DFT results

dissociative electron attachment to gas-phase TeHF yielding TeF⁻ + H by PBE0-D3(BJ)//ωB97X-D3(BJ) (remark: not checked against measurements) => thermochemical threshold energy at 0 K 0.47 eV
gas-phase dissociative electron attachment e⁻ + Ir(C5Me5)(CO) → Ir(C5Me5)⁻ + CO by PBE0-D3(BJ)//ωB97X-D3(BJ) (remark: not checked against measurements; a ground state's spin is unsure) => thermochemical threshold energy at 0 K 2.26 eV